Calculated properties

a slab model of the monoclinic HfO2 (101) surface (P21/c, free-standing, 12 cation layers) (before adsorption) was studied in r2SCAN+rVV10 (remark: not checked against measurements), where its cation interlayer distance d_1,2, counted from the surface and averaged over the two sides of the slab equals 1.224 Å, its cation interlayer distance d_2,3, counted from the surface and averaged over the two sides of the slab equals 1.961 Å, its cation interlayer distance d_3,4, counted from the surface and averaged over the two sides of the slab equals 1.613 Å, its cation interlayer distance d_4,5, counted from the surface and averaged over the two sides of the slab equals 1.703 Å, its cation interlayer distance d_5,6, counted from the surface and averaged over the two sides of the slab equals 1.668 Å and its cation interlayer distance d_6,7, counted from the surface and averaged over the two sides of the slab equals 1.683 Å.

An ordered monolayer of the thiol C4H10S (R-SH → RS* + ½ H2, R = butyl) on clean Co(0001) (4.76 molecules per square nanometre, with 1 in the computational cell) was studied in optB88-vdW on rev-vdW-DF2 geometries (remark: not checked against measurements; noisy by about 0.05 eV), where its work function of the surface without the monolayer equals 5.23 eV.

the unimolecular decomposition of the isolated, weakly bound COBr⁻ complex to CBr⁻ and atomic O was studied in ωB97M-V//ωB97X-D3(BJ) (remark: not checked against measurements), where its fragmentation energy at 0 K equals 9.71 eV.

Within ωB97M(2)//PBE0-D3(BJ), the gas-phase reaction WBr6 → WBr5 + Br (remark: spin-orbit coupling is treated only roughly) is found to have a bond dissociation enthalpy, ΔH_298 of 131.9 kJ/mol.